Task: estimate the GGA-PBEsol result for a Co1 Mn2 Ni1(110) slab [P4/mmm] (6.1 Å film).
Answer: surface energy γ 2.41 J m-2

Task: estimate the r²SCAN result for an ordered Ga0.5Al0.5As0.5Sb0.5(11-20) slab [P3m1] (8.4 Å film).
Answer: surface energy γ 0.56 J m-2